Formula & Symmetry & Case & Theory & Remark & Result \\
\hline
NbSn2TiS8 & P3m1 & - & rVV10 & - & elastic constant C33 41.15 GPa; elastic constant C44 10.34 GPa; Poisson's ratio (Hill average) 0.253 \\
Ru2CeAs2 & I4/mmm & - & PET-OMat-S (machine-learned potential) & - & volume 18.3 Å³/atom \\
LiCuVF6 & P312 & - & GGA-PBEsol & - & energy of formation -2.48 eV/atom \\
Zn4Ag5V & P4/mmm & - & r²SCAN+rVV10 & - & net moment 0.21 μB/atom \\
Ga3ZnAu2 & Pn-3m & - & optB88-vdW & doubtful & density of states within about 0.4 eV of the Fermi level 0.362 states/eV per atom \\
C10H8Cl2CuI2N2 & P-1 & +1.5% axial strain in the [100] direction & HSE06+D3(BJ) & - & net moment 0.04 μB/atom \\
RhCu3Al4 & P4/mmm & - & MACE-MPA-0 (machine-learned potential) & - & bulk modulus 136 GPa \\
CrCo4Ga3 & P4/mmm & at 16 GPa & r²SCAN & - & density of states within about 0.2 eV of the Fermi level 0.429 states/eV per atom; spin polarisation near the Fermi level 54.10 %; largest spin moment on one atom 1.687 μB; orbital moment of the most magnetic element -0.001 μB \\
BiScBa2O6 & R-3 & - & GGA-PBEsol & - & volume 14.6 Å³/atom \\
In5AlP6 & C2/m & - & PET-MAD-S 1.6 (machine-learned potential) & without LO-TO splitting & top optical phonon 288 cm-1 \\
Sn4S2SeTe & R3m & - & PET-OMat-S (machine-learned potential) & - & lowest optical phonon at the zone centre (negative if imaginary) 25.37 cm⁻¹ \\
Ga4Fe3Mn & P4/mmm & keeping the MnFe3Al4 lattice & r²SCAN+rVV10 & doubtful: the cells may be in different spin or electronic states, so their differences needn't come from the stated change & density of states within about 0.2 eV of the Fermi level 0.828 states/eV per atom; spin polarisation near the Fermi level -57.77 %; largest spin moment on one atom 3.170 μB; orbital moment of the most magnetic element 0.019 μB \\